Q: What does RPBE give for Si dangling bond with two Si and one O back bonds near the Si(001)/Al2O3 interface (0.6 Å into the Si from interface 1, the upper (001) face of Si against Al2O3, total charge 0, reaction: among the atoms of Si-H + HCl, a step that breaks Si-H and O-H and forms Si-Cl, Al-O and H-H) (remark: one path at one site in one model; a more direct path may be much lower; not checked against measurements)?
A: The transition-state energy relative to the isolated neutral passivated site and gas-phase HCl is 1.87 eV.

Task: estimate the PBEsol result for the band of the rock of CH3 bonded to Si (the 2nd highest in wavenumber of 3 such; 2 modes per cell) at the reacting site before the step O-SiMe3* + ZnEt2 → O-ZnEt* + SiMe3Et (earlier: SiMe3(NMe2) binds at O-H and loses NMe2 as HNMe2) on hydroxylated α-Al2O3(0001), with 15.3 bridging OH per nm² (1.4 nm² cell) (remark: such values missed their lab check in r2SCAN+rVV10).
Answer: intensity-weighted band center in the harmonic approximation 727 1/cm

Q: What does a mean-field microkinetic model on rev-vdW-DF2 (worse than guessing on published processes) give for thermal atomic layer deposition of Mo2N from MoCl5 followed by H2 and then NH3 on the Mo/N-terminated (001) surface of β-Mo2N (doses: 10 Pa for 2 s then 100 Pa for 10 s then 100 Pa for 10 s, with 5 s purges) (remark: this model missed its lab check; the model lacks some of a nitride's states, so a lack of growth may be false; saturation is unsure, as dense layers rebuild the surface; no growth of Mo2N; that may be false, as this functional puts deposition too far uphill)?
A: The net number of Mo atoms deposited per unit area per cycle at 400 °C is 0.00 atoms/nm² and the net number of N atoms deposited per unit area per cycle at 400 °C is 0.00 atoms/nm².

Task: estimate the PBEsol result for wurtzite Zn0.67Mg0.33O in which Na replaces 8.33% of the cations and 4.17% of the O sites are left vacant for charge compensation (no applied stress, one SQS realization with cell contents Zn28Mg16Na4O46) (remark: not checked against measurements).
Answer: basal-plane static dielectric constant at fixed strain 8.01 and low-frequency dielectric constant for E ∥ c, clamped cell 9.00

Task: estimate the PBEsol result for interstitial Pt in diamond-cubic Ge (space group Fd-3m) (neutral) (remark: from a small supercell, whose images affect the defect strongly; the host's gap nearly or wholly closes in this functional; rough, as an atom is too loosely held to be harmonic; sensitive to a small gap between the defect's levels).
Answer: smallest eigenvalue of the on-site force-constant matrix of Pt 1.3 eV/Å², middle eigenvalue of the on-site force-constant matrix of Pt 7.3 eV/Å² and on-site spring constant k_max of platinum in the direction of greatest stiffness 7.3 eV/Å²

Task: estimate the RPBE//rev-vdW-DF2 result for an atomic H adsorbate on the Si termination of CoSi2(111) after preadsorption of N to an areal density of 5.4 atoms/nm² (1.12 nm² of surface per periodic cell) (remark: the same calculation in rev-vdW-DF2 missed its lab check on clean surfaces; the surface itself rearranges; the layer rearranges into a lower form than its reference; may include a further rebuilding of the surface; the layer is metastable).
Answer: formation energy with H2(g) as the reference state -0.12 eV and shift in adsorption energy vs. the clean surface (positive if weaker) 0.15 eV

Task: estimate the r²SCAN result for Sr replacing Ga in luzonite-type AlAs4Ga3 (ordered alloy).
Answer: unpaired electron number in the q = 0 state 1 and unpaired electron number in the q = -1 state 0.0

Task: estimate the optB86b-vdW on r²SCAN geometries result for Na replacing Ta in NTa (space group P-6m2, No. 187) (Δμi ≤ 0 and vacancy E_f ≥ 0 as the only bounds on the rich limits, no limits from other compounds) (remark: not checked against measurements; a structure wasn't relaxed in its final electronic state).
Answer: Na impurity formation energy in the Ta-rich limit, referenced to bulk Na 3.82 eV and Na impurity formation energy in the N-rich limit, referenced to bulk Na 1.15 eV

Q: What does binary-encounter-Bethe (BEB) theory on G0W0 levels//ωB97X-D3(BJ) give for gaseous SiH2Me (name: dihydrido(methyl)silicon) (remark: not checked against measurements)?
A: The total electron-impact ionization cross section at 70 eV is 7.73 Å², the total electron-impact ionization cross section at 100 eV is 7.22 Å², the total electron-impact ionization cross section at 200 eV is 5.40 Å², the total electron-impact ionization cross section at 500 eV is 3.02 Å² and the total electron-impact ionization cross section at 1000 eV is 1.80 Å².

Q: What does HSE06 give for N_O + F near the interface of amorphous SiO2 on amorphous InGaZnO4 (6.5 Å into the a-InGaZnO4 from interface 1) (remark: one site in one model; the glass itself may hold the carrier; includes a wider rearrangement of the stack; an unsure charge correction; this method missed its lab check)?
A: The (+6/+4) charge transition level above the VBM of amorphous InGaZnO4 is 0.22 eV and the (+4/+3) charge transition level above the VBM of amorphous InGaZnO4 is 2.12 eV.

Q: What does optB88-vdW on rev-vdW-DF2 geometries give for an ordered monolayer of the amine C4H11N (R-NH2 → RNH2*, R = butyl) on pristine (10-10) surface of wurtzite ZnO (remark: not checked against measurements; a small difference, which magnifies errors)?
A: The ΔE per added molecule (2.98 → 3.98 molecules/nm², ΔE < 0 favorable) is -1.2 eV and the ΔE per added molecule (3.98 → 4.47 molecules/nm², ΔE < 0 favorable) is -1.0 eV.

Q: What does LAK on r²SCAN geometries give for an In atom (neighbours O at 2.06, 2.08, 2.09, 2.13 and 2.18 Å; nearest metal Ga at 3.00 Å; 5.25 Å from the defect) at an O vacancy holding one H (charge 0; as H on metal; the missing O was bonded to 1 In and 2 Ga; nearest metals Ga at 1.8 Å, In at 2.1 Å, Ga at 2.8 Å, In at 3.5 Å and Ga at 3.7 Å) in amorphous In-Ga oxide (In:Ga = 1:1) (remark: a learned potential made the glass; it may ionize in a larger cell; this form is never the stable one in HSE06)?
A: The spin-up minus spin-down s-electron count in the atomic PAW sphere is 0.003 electrons, the p-orbital spin population in the atom's PAW sphere is 0.001 electrons and the d contribution to the atomic spin moment inside the PAW sphere is 0.001 electrons.

Task: estimate the LAK result for CoSi2Y (space group Cmcm, No. 63) (remark: not checked against measurements).
Answer: a-axis ρ₀λ figure of merit in the constant-mean-free-path approximation 11.2 ×10⁻¹⁶ Ω m², b-axis ρ₀λ figure of merit in the constant-mean-free-path approximation 34.3 ×10⁻¹⁶ Ω m², (ρ₀λ)_c, constant mean free path 8.69 ×10⁻¹⁶ Ω m² and ρλ averaged over directions at constant λ 12.8 ×10⁻¹⁶ Ω m²

Q: What does PBEsol on r²SCAN geometries give for Ag on Al's site in Mo3Al (space group Pm-3n) (remark: not checked against measurements)?
A: The dissolution energy of Ag with elemental bulk Ag and Al as reference states is 2.32 eV.

Q: What does PBEsol + defect scattering theory give for interstitial C next to a vacancy of Zr in ZrAl (space group Cmcm) (remark: not checked against measurements; only metastable, as the same atoms are lower as a pair)?
A: The direction-averaged residual resistivity per atomic percent in the dilute limit is 51.8 μΩ cm per at.%.

Task: estimate the rev-vdW-DF2 result for TiI4/C54-TiSi2(111) (Si termination, I precoverage 5.9 nm⁻²) (1.36 nm² of surface per periodic cell) (remark: this method missed its lab check on clean surfaces; an adsorbed state may be short-lived; the layer has a lower arrangement that the search missed; it binds differently on the clean surface).
Answer: shift in adsorption energy vs. the clean surface (positive if weaker) 0.88 eV